Calculated properties

According to HSE06-D3(BJ)//r²SCAN+rVV10, the reaction Ru(EtCp)* + H2 → RuH(EtCp)* + H* (with that H on an atom that held the fragment) on a-HfO2 at 6.7 OH nm⁻² with surface-bound O-Ru(EtCp)* from the Ru(EtCp)(dmpd) + O-H* ligand-exchange step with Hdmpd elimination (cell footprint 1.19 nm²) (remark: not checked against measurements; an approximate top, which may be no true saddle; one patch of a glass that a learned potential made; the reference surface relaxed to a lower form) has an E_TS relative to the separated reactants of 0.36 eV.